DFT results

low-density amorphous InGaZnO4 (mass density 5.24 g/cm³) containing an O_i defect, at a site where it rests at charge 0 as a peroxide ion, with O bonded to Ga at 1.93 Å, In at 2.14 Å, and O bonded to In at 2.24 Å, Zn at 2.31 Å, In at 2.31 Å | HSE06 (relaxed in HSE06) (remark: a learned potential made the glass; not checked against measurements, and a related check on crystals missed; one site in one model) | transition level below conduction band (0/-1): 0.54 eV | transition level below conduction band (-1/-2): 1.06 eV | transition level above valence band (0/-2): 1.69 eV | transition level above valence band (0/-1): 1.95 eV | transition level above valence band (-1/-2): 1.42 eV